Simulation summary

Li<sub>4</sub>AgBr<sub>5</sub> (R3m, No. 160) was studied in TASK, where its electron band mass equals 0.71 mₑ.
Sn<sub>3</sub>Te<sub>2</sub>Se (P-3m1, No. 164) was studied in HSE, where its V/N equals 30.4 Å³/atom.